Computed values

[HSE12s] Co3PtNi2 in C2/m: DOS within ~0.2 eV of EF = 0.251 states/eV per atom, spin polarization P close to the Fermi level = -20.43 %
[r²SCAN+rVV10] NiI3 in R-3, 2D sheet, 1 monolayer (remark: doubtful: the cells may differ in a second way, such as a distortion that only some of them made, so their differences needn't come from the stated change): DOS within ~0.2 eV of EF = 0.790 states/eV per atom